First-principles data

TiCs2I6 (space group Fm-3m, no. 225) was studied in r2SCAN+rVV10, where its net magnetic moment μ equals 0.00 Bohr magnetons per atom.
Within DFT-PBEsol, La2N (space group R-3m) is found to have a net magnetic moment μ of 0.00 Bohr magnetons per atom.
Within optB86b-vdW, SrSbI (space group P4/nmm, no. 129) is found to have a net magnetic moment μ of 0.00 Bohr magnetons per atom.
Sb2As2S5I2 (space group C2, no. 5) was studied in r2SCAN+rVV10, where its net magnetic moment μ equals 0.00 Bohr magnetons per atom.
Within r2SCAN+rVV10, h-BN (space group P63/mmc, no. 194) is found to have a net magnetic moment μ of 0.00 Bohr magnetons per atom.
YOsGe3 (space group I4mm) was studied in DFT (LDA), where its net magnetic moment μ equals 0.00 Bohr magnetons per atom.
Within r2SCAN+rVV10, SrRuH8 (space group P21/m) is found to have a net magnetic moment μ of 0.00 Bohr magnetons per atom.
Within DFT-r2SCAN, NiPt2Si (space group I4/mcm, no. 140) is found to have a net magnetic moment μ of 0.00 Bohr magnetons per atom.
Within DFT-PBEsol, Na2BeC2N4 (space group Pn-3m, no. 224) is found to have a net magnetic moment μ of 0.00 Bohr magnetons per atom.
BeAl2O4 (space group Pnma) was studied in DFT-r2SCAN, where its net magnetic moment μ equals 0.00 Bohr magnetons per atom.
Nb3Ta2S2 (space group I4/mmm, no. 139) was studied in DFT-r2SCAN, where its net magnetic moment μ equals 0.00 Bohr magnetons per atom.
TlInCl2 (space group Amm2) was studied in r2SCAN+rVV10, where its net magnetic moment μ equals 0.00 Bohr magnetons per atom.
Mo2Nb6C7 (space group P4332, no. 212) was studied in DFT-r2SCAN, where its net magnetic moment μ equals 0.00 Bohr magnetons per atom.
Al3Be3C3N (space group R3m, no. 160) was studied in DFT-r2SCAN, where its net magnetic moment μ equals 0.00 Bohr magnetons per atom.
Within r2SCAN+rVV10, ordered LiBa0.5Ca0.5Bi (space group P-3m1, no. 164) is found to have a net magnetic moment μ of 0.00 Bohr magnetons per atom.
Within DFT-r2SCAN, BaSm2NiO5 (space group Immm) (remark: 4f moments left out) is found to have a net magnetic moment μ of 0.00 Bohr magnetons per atom.
Within DFT-r2SCAN, HgNa2SiS4 (space group I-4, no. 82) is found to have a net magnetic moment μ of 0.00 Bohr magnetons per atom.
Within r2SCAN+rVV10, GaCuK2P2 (space group Pmmn, no. 59) is found to have a net magnetic moment μ of 0.00 Bohr magnetons per atom.
Within DFT-r2SCAN, ordered Na0.5Li2.5N (space group P6/mmm, no. 191) is found to have a net magnetic moment μ of 0.00 Bohr magnetons per atom.
TcZr3Hf3Sb2 (space group P-62m, no. 189) was studied in DFT-r2SCAN, where its net magnetic moment μ equals 0.00 Bohr magnetons per atom.
YCuW2O8 (space group P-1) was studied in r2SCAN+rVV10, where its net magnetic moment μ equals 0.00 Bohr magnetons per atom.
BiThSb (space group Pnma, no. 62) was studied in DFT-r2SCAN, where its net magnetic moment μ equals 0.00 Bohr magnetons per atom.
LaRbSe3 (space group Pmmn, no. 59) was studied in r2SCAN+rVV10, where its net magnetic moment μ equals 0.00 Bohr magnetons per atom.
WSrP2 (space group P31m, no. 157) was studied in r2SCAN+rVV10, where its net magnetic moment μ equals 0.00 Bohr magnetons per atom.
Within r2SCAN+rVV10, AgK2SbBr6 (space group Fm-3m, no. 225) is found to have a net magnetic moment μ of 0.00 Bohr magnetons per atom.
TaAgF6 (space group R-3, no. 148) was studied in DFT-r2SCAN, where its net magnetic moment μ equals 0.00 Bohr magnetons per atom.
Within HSE06+D3, In3AsSe2S (space group R3m, no. 160) is found to have a net magnetic moment μ of 0.00 Bohr magnetons per atom.
Within r2SCAN+rVV10, Na3AlP2O8 (space group P-4c2, no. 116) is found to have a net magnetic moment μ of 0.00 Bohr magnetons per atom.
Within r2SCAN+rVV10, Cu2Te3 (space group P-3m1, no. 164) is found to have a net magnetic moment μ of 0.00 Bohr magnetons per atom.
Pt3Ge (space group I4/mcm, no. 140) was studied in DFT-r2SCAN, where its net magnetic moment μ equals 0.00 Bohr magnetons per atom.
Within DFT-PBE, BiAu2Ca2 (space group Cmmm, no. 65) is found to have a net magnetic moment μ of 0.00 Bohr magnetons per atom.
Within r2SCAN+rVV10, NaAlS2 (space group R-3m) is found to have a net magnetic moment μ of 0.00 Bohr magnetons per atom.